Computed values

Compound	Symmetry	Functional	Remark	Single-crystal elastic constant C44 [GPa]	VRH Poisson's ratio
LaRu3GeSi	P-6c2, hexagonal	MACE-MPA-0 (machine-learned potential)	doubtful	57.25	0.339